- As1 Sb1 Sc2 Se4 Te2 in Pm: PBE (remark: doubtful: it includes the strain energy of another functional's geometry) energy of mixing ΔE_mix (reference states: ScSbSe2Te and ScAsSe2Te, both in space group R3m) 0.563 meV per atom
- As3 Sb1 Sc4 Se8 Te4 in R3m: PBE (remark: doubtful: it includes the strain energy of another functional's geometry) energy of mixing ΔE_mix (reference states: ScSbSe2Te and ScAsSe2Te, both in space group R3m) 1.124 meV per atom